With DFT-r2SCAN, we obtain for an O atom (bonded to 1 Ga and 2 Zn; 3.83 Å from the defect) at interstitial H (charge -1; as a hydroxyl; nearest metals Zn at 2.4 Å, Zn at 2.4 Å, Ga at 2.7 Å, In at 3.0 Å and Zn at 3.4 Å) in InGaZnO₄ in a low-density amorphous state at 5.24 g/cm³ (remark: such values missed their lab check; a learned potential made the glass; metals trap two of the electrons, and in HSE06 such forms are almost never as stable as charge +1; includes a lasting rearrangement of the glass) a ¹⁷O quadrupolar coupling constant C_Q of 4.87 MHz and an electric field gradient asymmetry parameter of 0.72.